Computed values

When Co(0001)/CaCO3(10−14) is calculated with r²SCAN+rVV10 (remark: this method failed a lab check: a work of adhesion's change between two substrates), the work of separation (WoS) is 0.75 J m⁻², the work of adhesion (capped at twice the metal surface energy) is 0.75 J m⁻² and the θ_c is 135 deg.
We ran r²SCAN+rVV10 on P6_3/mmc Zn(0001) grown on P6_3/mmc ZrNi3(0001) and found that its work of interfacial separation is 3.06 J m⁻², its minimum interfacial distance is 2.47 Å and its contact potential difference V_CPD is -0.51 eV.
We ran r²SCAN+rVV10 on Cmcm BaPd(010) grown on P6/mmm VB2(10-11) and found that its work of interfacial separation is 1.27 J m⁻², its minimum interfacial distance is 2.79 Å and its contact potential difference V_CPD is -2.62 eV.
When GaSb/In0.625Ga0.375As0.5Sb0.5 (substrate: GaSb(001)) is calculated with HSE06 with spin–orbit coupling, the CBM of In0.625Ga0.375As0.5Sb0.5 relative to GaSb is -0.537 eV, the VBM of GaSb relative to In0.625Ga0.375As0.5Sb0.5 is 0.199 eV, the calculated energy gap of GaSb is 0.589 eV and the calculated energy gap of In0.625Ga0.375As0.5Sb0.5 is 0.251 eV.
When Pd(001)/polar orthorhombic hafnia-type ZrO2(210) is calculated with r²SCAN+rVV10 (remark: this method failed a lab check: a work of adhesion's change between two substrates), the work of separation (WoS) is 1.45 J m⁻², the work of adhesion (capped at twice the metal surface energy) is 1.45 J m⁻² and the θ_c is 108 deg.
We ran r²SCAN+rVV10 on Fm-3m LaMg3(110) grown on P4_2/mnm IrO2(100) and found that its work of interfacial separation is 4.65 J m⁻², its minimum interfacial distance is 1.95 Å and its contact potential difference V_CPD is -2.65 eV.
We ran r²SCAN+rVV10 on C2/m TaAs2(100) on Pnma LaLuO3(111) and found that its minimum interfacial distance is 1.92 Å and its dipole potential step across the interface is 2.89 eV.
We ran r²SCAN with HSE06 band edges on the LaCu2–c-BN(001) interface (remark: this method failed its lab check) and found that its electron barrier height is 2.85 eV and its hole barrier height is 2.93 eV.
We ran r²SCAN+rVV10 on Pm-3m ScPt3(111) on Pnma SrCaSi(001) (remark: this method failed a lab check: work of separation) and found that its work of interfacial separation is 2.44 J m⁻².
We ran dielectric-dependent PBE0 on the interface between a-TiZrO4 and 4H-SiC (remark: a learned potential made the glass) and found that its calculated band gap of the dielectric is 5.036 eV.
When the TaNi3–6H-SiC(000-1) interface is calculated with r²SCAN with HSE06 band edges (remark: this method failed its lab check), the electron barrier height is 0.72 eV and the hole barrier height is 2.19 eV.
We ran r²SCAN+rVV10 on Fm-3m BaF2(111) grown on Fm-3m HfN(100) (remark: an idealized interface; this method failed its lab check) and found that its frozen-ion inverse interfacial capacitance is -6.4 m²/F and its ΔEOT (frozen ions) is -2.2 Å.
When I-42m Cu2WS4(001) on I41/amd ThCl4(001) is calculated with r²SCAN+rVV10 with HSE06 band edges, the VBM of Cu2WS4 relative to ThCl4 is 1.55 eV and the CBM of Cu2WS4 relative to ThCl4 is -1.22 eV.
When a P6_3/mmc C(0001) contact to C2/c Ta2O5(100) is calculated with r²SCAN+rVV10 with HSE06 band edges (remark: this method failed a lab check: a barrier's change between two metals on one substrate), the electron barrier height is 0.39 eV and the hole barrier height is 4.30 eV.
We ran a dielectric-dependent hybrid with spin–orbit coupling on K0.5Na0.5NbO3/SrZrO3 on BaTiO3(001) and found that its VBM of K0.5Na0.5NbO3 relative to SrZrO3 is 0.525 eV, its calculated energy gap of K0.5Na0.5NbO3 is 2.956 eV and its calculated energy gap of SrZrO3 is 5.901 eV.
When the C49-TiSi2–Ge(111) interface is calculated with DFT (r2SCAN), the interface energy is 0.85 J m⁻².
When an I4_1/amd YSi2(001) contact to Imma Zn2SnO4(001) [spinel (100)] is calculated with r²SCAN+rVV10 with HSE06 band edges (remark: this method failed a lab check: a barrier's change between two metals on one substrate), the electron barrier height is 0.04 eV and the hole barrier height is 2.78 eV.
We ran r²SCAN+rVV10 with HSE06 band edges on a Fm-3m YH2(111) contact to Fm-3m Rb2O(111) (remark: this method failed a lab check: a barrier's change between two metals on one substrate) and found that its electron barrier height is 2.01 eV and its hole barrier height is 0.74 eV.
We ran DFT (r2SCAN) on the ScNiGa2–Si(111) interface and found that its interface energy is 0.67 J m⁻².
When a Pm-3m TaIr3(110) contact to F-43m BAs(110) is calculated with r²SCAN+rVV10 with HSE06 band edges (remark: this method failed a lab check: a barrier's change between two metals on one substrate), the electron barrier height is 1.25 eV and the hole barrier height is 0.50 eV.
When Pm-3m ZrRh3(100) grown on C2/c NdB3O6(10-1) is calculated with r²SCAN+rVV10 (remark: this method failed a lab check: work of separation), the work of interfacial separation is 1.07 J m⁻².
We ran a dielectric-dependent hybrid with spin–orbit coupling on KTaO3/KNb0.25Ta0.75O3 (substrate: KNb0.25Ta0.75O3(001)) (remark: this method failed a lab check: barrier for electrons) and found that its CBM of KNb0.25Ta0.75O3 relative to KTaO3 is -0.269 eV.
When Rh(001)/LiF(001) is calculated with r²SCAN+rVV10, the equilibrium interfacial distance d_0 is 2.70 Å.
We ran r²SCAN+rVV10 on P4_2/nmc HfO2(001) grown on Cmcm AgCuS(010) and found that its work of interfacial separation is 0.56 J m⁻², its minimum interfacial distance is 2.37 Å and its dipole potential step across the interface is 0.10 eV.
We ran DFT (r2SCAN) on a crystalline NbTc/a-Al2O3 gate stack, with 4.5 interfacial O atoms per nm² (remark: a learned potential made the glass; this method failed its lab check) and found that its effective workfunction Φ_eff is 4.146 eV.
We ran r²SCAN+rVV10 on I4/mmm Sr4As2O(001) on R-3c IrF3(10-11) and found that its work of interfacial separation is 2.93 J m⁻², its minimum interfacial distance is 2.18 Å and its dipole potential step across the interface is -2.58 eV.
When a F-43m CdTe(110)/I4/mmm Ba2ZrS4(001) stack is calculated with r²SCAN+rVV10 with HSE06 band edges, the VBM of CdTe relative to Ba2ZrS4 is 0.72 eV and the CBM of CdTe relative to Ba2ZrS4 is 0.65 eV.
When an IrNi/a-ZrO2 gate stack is calculated with DFT (r2SCAN) (remark: a learned potential made the glass; this method failed a lab check: effective work function on HfO₂), the effective workfunction Φ_eff is 4.654 eV.
When a W3Mo/a-ZrO2 gate stack is calculated with DFT (r2SCAN) (remark: a learned potential made the glass; this method failed a lab check: effective work function on HfO₂), the effective workfunction Φ_eff is 4.039 eV.
When the interface between a-GeO2 and Si3Ge is calculated with r²SCAN with hybrid band edges (remark: a learned potential made the glass; this method failed its lab check), the conduction band offset (GeO2 relative to Si3Ge) is 1.039 eV and the valence band offset (hole barrier) is 4.691 eV.
We ran r²SCAN+rVV10 on epitaxial SrTiO3 grown on Si(001), with 6 added O atoms (remark: not checked against measurements) and found that its out-of-plane optical permittivity ε_∞,⊥ of the film is 5.51.
When P-4m2 InGaP2(100) [zincblende (110)] grown on Cc BiScO3(010) is calculated with r²SCAN+rVV10, the work of interfacial separation is 0.88 J m⁻², the minimum interfacial distance is 2.11 Å and the dipole potential step across the interface is 0.61 eV.